First-principles data

## ThBi2Te [Cmcm]
r2SCAN results
bandwidth of hyperbolic dispersion: 1.06 eV
metric chroma (C*): 8
lightness index L*: 76
redness (a*): 3
CIELAB b*: 8
minimum plasma energy over polarizations: 0.41 eV